free-standing ZrO$_2$ slab (parent phase: polar orthorhombic Pca21, orientation: (101), cation layers: 4), polar along c, added OH⁻/H⁺ ion pairs at 1 per 37 Å² cell, anion on the positive face and cation on the negative / LDA on r²SCAN+rVV10 geometries (remark: not checked against measurements; sensitive to the arrangement of H) / ΔE$_{vac}$ (P+ surface minus P− surface): -0.22 eV
free-standing HfO$_2$ slab (parent phase: polar orthorhombic Pca21, orientation: (011), cation layers: 8), polar along c, added OH⁻/H⁺ ion pairs at 1 per 37 Å² cell, anion on the positive face and cation on the negative / HSE06 on r²SCAN+rVV10 geometries (remark: not checked against measurements; sensitive to the arrangement of H) / ΔE$_{vac}$ (P+ surface minus P− surface): 1.49 eV
free-standing Hf$_{0.5}$Zr$_{0.5}$O$_2$ slab (parent phase: polar orthorhombic Pca21, orientation: (001), cation layers: 6), polar axis c, Hf and Zr in alternate planes, in-plane lattice relaxed, with areas as cut, with 1 × (OH⁻ added on the positive face and H⁺ added on the negative face) per 26 Å² cell / PBEsol on r²SCAN+rVV10 geometries (remark: not checked against measurements; sensitive to the arrangement of H) / ΔE$_{vac}$ (P+ surface minus P− surface): 0.20 eV